When triclinic BaFe(SO4)2 [P-1, no. 2] is calculated with r²SCAN+U (remark: the magnetic order is undecided), the net magnetic moment is 0.00 μB/atom.
We ran r²SCAN+rVV10 on monoclinic Hg2O [C2/c, no. 15] and found that its volume is 18.7 Å³/atom.